Computed values

With r²SCAN+rVV10, we obtain for Sn₂SiS₆ (No. 15) a formation energy of -0.50 eV/atom.
As measured, TaN (hexagonal) has a formation enthalpy of -251 kJ/mol (298 K). With r2SCAN meta-GGA, we obtain for θ-TaN a formation energy of -1.33 eV/atom.
Calculations on ordered Cd₀.₅Zn₀.₅Sb (No. 19) with r²SCAN+rVV10 yield a formation energy of -0.05 eV/atom.
With r²SCAN+rVV10, we obtain for Ba₂BiInO₆ (No. 225) a formation energy of -2.22 eV/atom.
Calculations on Pr₄AsSe₃ (No. 139) with r²SCAN+rVV10 yield a formation energy of -2.08 eV/atom.
Calculations on In4Se (I4/m) with HSE06+D3 yield a formation energy of -0.14 eV/atom.
As measured, Fe3O4 (cubic, Fd-3m) has a formation enthalpy of -1118 kJ/mol. Calculations on Fe₃O₄ (No. 63) with r²SCAN+U yield a formation energy of -1.56 eV/atom.
Experimentally, Ca2SiO4 (Pnma) has a formation enthalpy of -2253 kJ/mol (γ, 298 K). With PBE0, we obtain for gamma-Ca₂SiO₄ (No. 62) a formation energy of -3.19 eV/atom.
Calculations on Ca₃IrSi₃ (No. 44) with r2SCAN meta-GGA yield a formation energy of -0.67 eV/atom.
Calculations on Rb₂MgTe₂ (No. 72) with r²SCAN+rVV10 yield a formation energy of -1.25 eV/atom.
Calculations on CuAu-ordered CuAlS₂ with r2SCAN meta-GGA yield a formation energy of -0.97 eV/atom.
Calculations on La₃Au₃Sb₄ (No. 220) with r²SCAN+rVV10 yield a formation energy of -1.09 eV/atom.
Calculations on K3TbCl6 (P21/c) with r2SCAN meta-GGA yield a formation energy of -2.45 eV/atom.
With r2SCAN meta-GGA, we obtain for HfNbPt6 (P63/mmc) a formation energy of -0.91 eV/atom.
Calculations on Gd₃FeO₆ (No. 36) with r2SCAN meta-GGA yield a formation energy of -3.25 eV/atom.
Calculations on Sb₂Si₃O₉ (No. 176) with HSE06+D3 yield a formation energy of -2.36 eV/atom.
With r²SCAN+U, we obtain for Li2CoF4 (Imma) a formation energy of -2.81 eV/atom.
With r²SCAN+rVV10, we obtain for Ga₂S (No. 164) a formation energy of -0.27 eV/atom.
With r2SCAN meta-GGA, we obtain for TiMoN2 (P21/m) a formation energy of -1.11 eV/atom.
Calculations on GaSi₂P (No. 160) with r2SCAN meta-GGA yield a formation energy of -0.24 eV/atom.
Calculations on ZrBi2H (R3m) with optB86b-vdW yield a formation energy of -0.34 eV/atom.
Calculations on Dy₆FeTe₂ (No. 189) with r²SCAN+rVV10 yield a formation energy of -0.72 eV/atom.
In the lab, Te (amorphous) shows a formation enthalpy of 2.7 kcal/mol (298 K, relative to crystalline Te). Calculations on trigonal Te with r²SCAN+rVV10 yield a formation energy of 0.00 eV/atom.
Experimentally, AlAs (F-43m) has a formation enthalpy of -116.32 kJ/mol (298.15 K). With r2SCAN meta-GGA, we obtain for zinc-blende AlAs (F-43m) a formation energy of -0.63 eV/atom.